nickel monoaluminide(110) slab in #221 by r2SCAN+rVV10//rev-vdW-DF2 (remark: not checked against measurements) => specific surface energy 2.02 J/m^2
amorphous InGaZnO4 of low density (5.24 g/cm³), O atom (bonded to 2 In, 1 Ga and 1 Zn at 1.93 to 2.39 Å), defect-free, quenched sample 7 by r2SCAN with semicore states (remark: such values missed their lab check; a learned potential made the glass) => ¹⁷O QCC (C_Q) 2.36 MHz
single HF molecule on a pristine freestanding hexagonal SiO2 bilayer by r2SCAN+rVV10 (remark: r2SCAN+rVV10 missed its lab check on the few such cases measured) => physisorption energy (negative if bound) -0.227 eV, E_ads at the in-pore minimum (free-gas reference, negative if exothermic) -0.43 eV, permeation barrier height E(TS) − E(physisorbed) 0.149 eV, overall permeation barrier measured from the well inside the opening 0.35 eV
wurtzite ZnO in P63mc, vacancy of O, net spin 0 μB at charge +2 and 1 μB at charge +1 by HISS (remark: one charge is never the lowest (negative U); such barriers missed their lab check, and real ones can be far lower) => ΔE_b for hole capture, q = +1 (classical, from potential energy curves along the configuration coordinate) 0.31 eV
reaction Mo(CH2CHCH2)Cp(CO)2* → Mo(cyclo[CCHCHCHCH])(CH2CHCH2)(CO)2* + H* on Mo(321) by harmonic transition-state theory on optB88-vdW//rev-vdW-DF2 (remark: the same calculation in rev-vdW-DF2 missed its lab check on barriers; a lower path, on which other bonds change too, may exist; the barrier may be far too high, as the path may not begin at the reactant's lowest pose) => log10 of the forward rate constant in s⁻¹ at 200 °C -6.0, log10 of the forward rate constant in s⁻¹ at 300 °C -2.5, log10 of the forward rate constant in s⁻¹ at 400 °C 0.0, 300 °C reverse rate constant per site at unit coverages, log10(k/s⁻¹) -11.6, log10 of the reactive sticking coefficient at 300 °C 0.0
molybdenum–bismuth neutral-atom pair in isolation, lowest electronic state found, head-on collision, by centre-of-mass energy by scalar-relativistic CCSD(T) (remark: not checked against measurements) => closest-approach distance at 300 eV 1.003 Å, closest-approach distance at 1000 eV 0.750 Å, closest-approach distance at 3000 eV 0.547 Å
the reaction CF2C(O)CHC(CF3)O* → CF3C(O)CHC(CF)O* + F* on Ru(0001) by rev-vdW-DF2 => d_TS(C-F), breaking bond 1.94 Å, ν_imag of the transition state (magnitude, slab frozen) 270 cm^-1, net charge on the adsorbate at the saddle point (Bader partitioning) -1.47 e, ZPE correction to E_a,fwd -0.05 eV
tantalum in #229, in biaxial tension in (111), equal strains in the plane, free along its normal by RPBE => in-plane Cauchy stress (σ_1 + σ_2)/2 under 0.8% biaxial strain 2.16 GPa, in-plane Cauchy stress (σ_1 + σ_2)/2 under 2% biaxial strain 5.11 GPa, in-plane Cauchy stress (σ_1 + σ_2)/2 under 4% biaxial strain 8.36 GPa, in-plane Cauchy stress (σ_1 + σ_2)/2 under 6% biaxial strain 12.2 GPa
gas-phase dissociative ionization e⁻ + InCl2(NHtBu) → InCl(NHtBu) + Cl⁺ + 2 e⁻ by ωB97M-V//ωB97X-D3(BJ) (remark: not checked against measurements) => thermochemical reaction threshold ΔE(0 K) 16.89 eV
wurtzite Al0.75Sc0.25N with Hf on 18.8% of the cation sites and compensating vacancies on 6.25% of the cation sites, stress-free, one quasi-random Al24Sc12Hf9N48 cell, single domain by r2SCAN (remark: the same calculation in r2SCAN+rVV10 missed its lab check) => piezoelectric strain coefficient d33 51.4 pm/V, piezoelectric strain coefficient d31 -16.9 pm/V, piezoelectric strain coefficient d15 -0.2 pm/V, effective d33,f of a film clamped by its substrate, along c 24.30 pm/V
H-covered 4H-SiC(000-1) with one adatom bound to each topmost C, etch step (*Si)3CH + H2O(g) → (*Si)3C(OH) + H2(g) (H2O replacing H), 0.98 nm² cell by r2SCAN+rVV10 (remark: on the hexagonally stacked one of this polytype's two terraces) => C-O distance at the transition state (a bond that the reaction forms) 2.19 Å, H-H distance at the transition state (a bond that the reaction forms) 1.18 Å, oxygen–hydrogen separation in the transition state for the bond that breaks 1.06 Å, carbon–hydrogen separation in the transition state for the bond that breaks 2.28 Å, lower bound on the imaginary frequency of the transition state 493 cm^-1
NiSi(010) (clean surface, Pnma indexing, b = shortest axis), Si atom (in H7NSi3; bonded to 2 H and N, and to Si and Ni of the surface) of reacted trisilylamine (split into H7NSi3 (on Ni and Si), H (on Si) and H (on Ni)), coverage 0.89 per nm² by r2SCAN ΔSCF on r2SCAN+rVV10 geometries (remark: its lab check passed, but had no case like this; the thin slab distorts; the surface is metastable, as it has a lower form; other products may be lower) => Si 2p3/2 core-level binding energy relative to E_F (calibrated against one experimental peak) 100.67 eV, Si 2p3/2 CLS relative to the substrate component 1.10 eV, initial-state contribution to the substrate-referenced silicon 2p3/2 binding-energy shift 0.52 eV, final-state contribution to the Si 2p3/2 core-level shift relative to the substrate peak 0.58 eV